DFT results

r2SCAN ΔSCF on r2SCAN+rVV10 geometries run on clean CoSi2(111) surface with Si–Co–Si trilayer termination, C atom (in C8H21N2Si; bonded to 3 H and C; one of 4 alike) of reacted SiH2(NEt2)2 (split into C8H21N2Si (on Co and Si) and H (on Co)), coverage 0.91 per nm² (remark: its lab check passed, but had no case like this; other products may be lower; the hole is probably overscreened in this small cell) finished: C 1s core-level binding energy relative to E_F (calibrated against one experimental peak) = 285.17 eV
ωB97M-V/SMD//B3LYP-D4 run on the aqueous cleavage of the Al-N bond of [Al(OH)3-NH2]⁻ (a cluster model of AlN in an alkali) by OH⁻, 3 further explicit waters, etchant at 1 mol/L, hydrolysis (remark: this method missed its lab check; continuum solvation is poor at so high a charge; the metal has fewer neighbors than in many solids, so may react far more easily than its film; the metal may hold too few waters; ωB97M-V's barriers on metals are below measured ones) finished: gas-phase electronic energy component of the Gibbs free energy of activation at 25 °C = 87.0 kJ/mol, continuum solvation contribution to the Gibbs energy of activation at 25 °C = -76.5 kJ/mol, zero-point correction to the Gibbs free energy barrier at 25 °C = -3.9 kJ/mol, thermal enthalpy component of the free energy barrier at 25 °C = -0.2 kJ/mol, −TΔ‡S (25 °C) = 0.0 kJ/mol
HSE06 run on F_O defect in amorphous In2O3, at an O site originally bonded to In at 2.09 Å, In at 2.14 Å, In at 2.17 Å, Fermi level at the conduction band minimum, against ½F2 and ½O2 (remark: a learned potential made the glass; not checked against measurements; one site in one model) finished: energy of formation for charge state +1 = -1.95 eV
B3LYP-D4/C-PCM run on first intermediate in the aqueous cleavage of the Si-O bond of Si(OH)2F-OSiH3 (a cluster model of SiO2) by H2O2 (keeping its O-O bond), 3 further explicit waters, etchant at 1 mol/L, associative path; at this point: adduct finished: Si(central)–O(leaving) bond length = 1.665 Å
harmonic transition-state theory on optB88-vdW//rev-vdW-DF2 run on dissociation of adsorbed SiH4 into SiH3* and H* on Si-terminated NiSi2(111) (remark: the same calculation in rev-vdW-DF2 missed its lab check on barriers) finished: log₁₀ of the forward rate constant k_f (s⁻¹) at 200 °C = 2.9, log₁₀ of the forward rate constant k_f (s⁻¹) at 300 °C = 4.5, log₁₀ of the forward rate constant k_f (s⁻¹) at 400 °C = 5.5, log10 of the reverse rate coefficient in s⁻¹ per surface site at 300 °C, for unit coverages of the reacting species = -0.6, log10 of the reactive sticking coefficient at 300 °C = -7.2
ωB97M(2)//PBE0-D3(BJ) run on the gas-phase reaction SiMe3(OSiH3) → SiMe3 + OSiH3 (remark: not checked against measurements) finished: bond dissociation enthalpy at 298 K = 573.5 kJ/mol
r2SCAN-D4//ωB97X-D3(BJ) run on reactant complex of the gas-phase oxygen transfer MoCl4 + N2O → MoOCl4 + N2, triplet (remark: not checked against measurements) finished: ΔH_298 with respect to the isolated reactants = -12.9 kJ/mol
RPBE//r2SCAN+rVV10 run on bare TiN(100) surface, reaction HfCp(OMe)3 → C8H13HfO3* + H* (by C-H scission, with the H going to the surface's N; HfCp(OMe)3 = (cyclopentadienyl)trimethoxohafnium), 1.16 nm² cell (remark: not checked against measurements) finished: energy change of reaction from isolated reactants to adsorbed products = 1.13 eV
harmonic transition-state theory on r2SCAN+rVV10//rev-vdW-DF2 run on SiH2F(ads) → SiHF(ads) + H(ads) on Si-terminated tetragonal MoSi2(112) (remark: the same calculation in rev-vdW-DF2 missed its lab check on barriers; the path may rise further; only an estimate, as no saddle converged) finished: log₁₀ of the forward rate constant k_f (s⁻¹) at 200 °C = 7.0, log₁₀ of the forward rate constant k_f (s⁻¹) at 300 °C = 7.9, log₁₀ of the forward rate constant k_f (s⁻¹) at 400 °C = 8.6, log10 of the reverse rate coefficient in s⁻¹ per surface site at 300 °C, for unit coverages of the reacting species = 4.6
RPBE//rev-vdW-DF2 run on reaction Ru(dmbd)* → Ru* + dmbd* on Al-terminated RuAl(100), dmbd: 2,3-dimethylbutadiene (remark: this method puts whole depositions too far uphill) finished: reaction energy at infinite separation of the adsorbed species = 0.66 eV
LC-ωPBE-D3(BJ)/SMD//B3LYP-D4 run on In–O bond cleavage in the indium silicate cluster model [In(OH)3–OSi(OH)3]⁻ by aqueous HF, 3 further explicit waters, etchant at 1 mol/L, a path on which the metal first binds the new group (remark: this method missed its lab check; includes the metal's uptake of water; the metal may hold too few waters; forms with a further bridge, which can be much lower, were left out) finished: Gibbs free energy of the reactant complex relative to the separated reactants at 25 °C = -25.8 kJ/mol, Gibbs free energy of the first transition state (In-F bond formation) relative to the separated reactants at 25 °C = 0.3 kJ/mol, relative Gibbs energy of intermediate 1 (bond intact, new group other than H2O on the metal center, 25 °C, separated reactants = 0) = -31.6 kJ/mol, free energy at 25 °C of the second activated complex (2 hydrogen transfers) relative to the sum of the individual reactant free energies = 1.2 kJ/mol, free energy of intermediate 2, with the bond unbroken and a new non-aqua ligand on the metal centre, relative to the isolated reactants at 25 °C = -15.0 kJ/mol, ΔG‡ for In-O bond cleavage via TS3 measured from the separated reactants at 25 °C = -4.3 kJ/mol
ωB97M-V//ωB97X-D3(BJ) run on gas-phase dissociative ionization e⁻ + 1,3-C4F6 → CF2CFCFCF⁺ (rearranged) + F + 2 e⁻, parent molecule: hexafluoro-1,3-butadiene finished: thermochemical reaction threshold ΔE(0 K) = 12.53 eV
harmonic transition-state theory on r2SCAN+rVV10//rev-vdW-DF2 run on reaction SiClN(CH3)2* → SiN(CH3)2* + Cl* on Si-terminated ZrSi2(021) (axes c < a < b) (remark: the same calculation in rev-vdW-DF2 missed its lab check on barriers; the barrier may be too low, as DFT didn't follow the whole path) finished: log₁₀ of the forward rate constant k_f (s⁻¹) at 200 °C = 11.1, log₁₀ of the forward rate constant k_f (s⁻¹) at 300 °C = 11.6, log₁₀ of the forward rate constant k_f (s⁻¹) at 400 °C = 11.9, log10 of the reverse rate coefficient in s⁻¹ per surface site at 300 °C, for unit coverages of the reacting species = 2.5
transition-state theory on r2SCAN+rVV10 run on OH-terminated amorphous SiO2 (4.1 OH nm⁻²), reaction O-H* + MoCl5 → O-MoCl4* + HCl at a full inhibitor layer of ethanol (bound by EtOH + OH* → C2H5O* + H2O; 3.4 per nm²), 1.45 nm² cell, gas at 10 Pa (remark: not checked against measurements; one patch of a glass that a learned potential made; the slab has a lower form; with estimated vibrations) finished: log10 of the pre-exponential factor for the reaction from the adsorbed state in s⁻¹ at 400 °C = 12.2, common logarithm of the forward reaction rate coefficient (per second, from the adsorbed state) at 400 °C = -0.9
r2SCAN run on diamond cubic Si (Fd-3m, cubic), (H_i–Pt_Si) defect complex, net spin 1 μB at charge 0 and 0 μB at charge -1 (remark: the spin is unsure; such energies were too low in their lab check) finished: E_em for electron capture at q = 0 (vertical, if radiative) = 0.12 eV, vertical optical ionization energy, electron to the conduction band, initial charge state -1 = 0.35 eV, vertical emission energy for recombination of a valence band hole with the defect in charge state -1 = 0.42 eV, vertical photoionization energy for hole emission from charge state 0 = 0.65 eV
PBE0-D3(BJ) run on the gas-phase reaction Ti(iBu)(NMe2)3 → Ti(NMe2)3 + iBu finished: reactant Ti-C distance to the leaving group = 2.118 Å, Σ(Wiberg-Mayer bond orders) to the leaving ligand = 0.76, relaxed force constant of the bond that breaks = 168 N/m, Bader fragment charge of the leaving ligand before dissociation = -0.54 e, electronic dissociation energy to frozen fragments = 317 kJ/mol
rev-vdW-DF2 run on one silicon atom adsorbed on a 1T-phase HfS2 monolayer (remark: the same calculation in r2SCAN+rVV10 missed its lab check on barriers) finished: lowest hopping diffusion barrier = 0.513 eV
transition-state theory on r2SCAN+rVV10 run on bare W(110), HfCl4 adsorbed on a full inhibitor layer of hexanethiol (bound by HexSH → C6H13S* + ½ H2; 6.1 per nm²), less one molecule per cell,, 1.48 nm² cell, gas at 10 Pa (remark: not checked against measurements; the reference layer relaxed to a lower form; with estimated vibrations) finished: log10 of the fractional coverage of physisorbed or chemisorbed intact molecules in equilibrium with the gas at 250 °C, not counting reactions = -8.9
PBEsol run on hydroxylated MgO(111), with 13.1 bridging OH per nm², band of the O-H stretch of OH bonded to three Mg (12 modes per cell), 0.9 nm² cell (remark: such values missed their lab check in r2SCAN+rVV10) finished: intensity-weighted mean harmonic frequency = 3825 cm^-1
r2SCAN+rVV10 run on Ge(100)-(2×1), with one H on each dimer atom, gain peak (mostly the N-C stretch of CH3 bonded to N) in the infrared difference spectrum (after less before, reacting groups only, field normal to the surface, 20 cm-1 line width) of the step Ge-H* + Hf(NEtMe)4 → Ge-Hf(NEtMe)3* + HNEtMe, 1.3 nm² cell (remark: the product may have lower forms) finished: wave number (harmonic) = 992 cm^-1
r2SCAN+rVV10 run on unsupported (110) nanosheet comprising 8 cationic layers of m-Hf0.5Zr0.5O2 (P21/c), Hf and Zr in alternate planes, with 1 × (O replaced by 2 F) on each face per 38 Å² cell (remark: not checked against measurements) finished: interplanar spacing of cation planes 7 and 8, indexed from the surface with the higher vacuum energy level = 1.413 Å
PBEsol ΔSCF on HSE06 geometries run on SiO2/Si(001) (model 2), Si atom (bonded to 2 O at 1.59 to 1.61 Å, 1 Cl at 2.10 Å and 1 Si at 2.38 Å; bonded to the added Cl; 0.6 Å into the Si from the interface) at a regular Si-Si bond with added H and Cl (charge 0; 1.0 Å into the Si from the interface) in a stack (remark: atoms' shifts narrowly missed their lab check; one small model of the interface; the frozen core made Si's shifts 12% too large in test molecules) finished: Si 2p XPS chemical shift from the mean binding energy inside the defect-free silicon = 2.44 eV, initial-state Si 2p CLS vs. the mean line of the defect-free Si interior = 1.52 eV, core-hole relaxation contribution to the Si 2p photoelectron binding-energy shift, with zero at the mean line inside the defect-free silicon = 0.92 eV
r2SCAN+rVV10 run on bare Pt(111) surface, reaction MoCl5 → MoCl4* + Cl* at a full inhibitor layer of (dimethylamino)trimethylsilane (bound by SiMe3(NMe2) → SiC5H14N* + ½ H2; 1.8 per nm²), 1.67 nm² cell (remark: not checked against measurements; an unconfirmed saddle; the inhibitors move aside, over an unknown barrier) finished: energy of the transition state with respect to the separated reactants = -1.81 eV, activation barrier from the adsorbed state = 0.34 eV, shift of the transition-state energy by the inhibitor, inhibited less uninhibited surface, each at its best site = 1.30 eV
r2SCAN run on Si dangling bond (backed by two Si and one O) with added F near the interface of HfO2/SiO2 on Si(001) (model 2), 0.6 Å into the Si from interface 4, the lower (001) face of Si against SiO2 (remark: one site in one model; the site was built around H, so may be tight; a lower structure may be missing; not checked against measurements) finished: detachment energy of fluorine as a free atom, with the charge state staying at 0 = 6.31 eV, E_bind (isolated F atom reference, E_F = E_VBM(Si), > 0 if bound) = 6.31 eV, F detachment energy to a free atom (electron chemical potential at Si midgap, positive if bound) = 6.31 eV, energy required to remove F as a free atom with E_F at the bottom of the Si conduction band = 6.31 eV
ωB97M-V//ωB97X-D3(BJ) run on fragmentation of SbF into antimony and fluorine atoms in the vapor phase (remark: not checked against measurements) finished: bond dissociation energy at 0 K = 4.17 eV
ωB97M-V//ωB97X-D3(BJ) run on the gas-phase dissociation Mn(EtCp)2⁺ → Mn(EtCp)⁺ + EtCp (remark: not checked against measurements; far from the other functionals) finished: E_diss at 0 K = 3.54 eV
r2SCAN run on interstitial nitrogen at the coincidence boundary between the (110) face of tetragonal WSi2 and the Ti-terminated TiN(111) surface, one solute atom per 0.71 nm², matched at 4:9 surface cells, rotated by 0.2°, TiN strained by 1.2% and 0.4% (remark: not checked against measurements; an idealized interface, with no sites tried inside the TiN; the conductor would break within itself first) finished: free-surface segregation energy (interstitial, bulk WSi2 reference, solute on the WSi2 fracture face, negative = binding) = -4.75 eV
LAK + Boltzmann transport with a constant mean free path run on L12 ScPd3 (Pm-3m, cubic), r2SCAN structure (remark: the same calculation in r2SCAN missed its lab check) finished: Hall carrier density at 295 K from the absolute value of the average Hall coefficient = 2.23 ×10²² cm⁻³, Hall mobility per nanometre of carrier mean free path (T = 295 K) = 2.06 cm² V⁻¹ s⁻¹
PBE0-D3(BJ)//ωB97X-D3(BJ) run on the gas-phase dissociative ionization e⁻ + ZrCl2(NEt2) → ZrCl(NEt2)⁺ (rearranged) + Cl + 2 e⁻ (remark: not checked against measurements) finished: thermochemical reaction threshold ΔE(0 K) = 11.10 eV
TASK run on H atom in an interstitial position near the boundary between monoclinic HfO2(001) and amorphous SiO2, 2.3 Å into the monoclinic HfO2 from interface 2, bonded to 1 O at charge +1, bonded to 2 Hf at charge -1 (remark: one site in one model; its depth differs with its charge; the same calculation in HSE06 missed its lab check) finished: Fermi level above the monoclinic HfO2 VBM at which charge states +1 and -1 have equal formation energy = 3.79 eV
ωB97M-V//ωB97X-D3(BJ) run on the gas-phase dissociation GaMe(OH2) → Ga(OH2) + CH3 (remark: not checked against measurements) finished: bond dissociation energy at 0 K = 2.69 eV
r2SCAN+rVV10 run on H-terminated Si(001)-(2×1) with a subsurface P neighbour (one atom, just below the reaction site), reaction GeH4(g) + H* → GeH3* + H2(g) (exchange with a surface group; the molecule's Ge atom gives one of its own H atoms to the leaving group, and takes the surface's) at a surface Si atom, 2.36 nm² cell (remark: not checked against measurements; the saddle covers only part of the step) finished: activation energy from the adsorbed state = 2.09 eV, E_TS − E(separated reactants) = 1.89 eV, overall activation energy, largest rise from any state to a later one, with desorption included = 2.09 eV